Calculated properties

crystal  symmetry  method  remark  formation energy [eV/atom]
Sn3Se4  C2/m  DFT-PBEsol  -  -0.38
Ag4 Au3 Mg2  C2/m, No. 12  DFT-PBEsol  -  -0.29
Y4SiPTeSe  P2/m  PET-OMat-S (machine-learned potential)  -  -1.47
TiGe2  P6222  DFT (LDA)  -  -0.47
Hg1 Sn1 Te4 Tl2  I-42m, No. 121  r2SCAN+rVV10  doubtful: it includes the strain energy of another functional's geometry  -0.29
Ag3 F2 Se1  Immm, No. 71  DFT (LDA)  -  -0.71
Cu2 La1 Sb1 Sn1  P4/nmm, No. 129  DFT-HSE06  doubtful: it includes the strain energy of another functional's geometry  -0.67
Ca4Zn3Sn  R-3m  PET-MAD-S 1.6 (machine-learned potential)  -  -0.39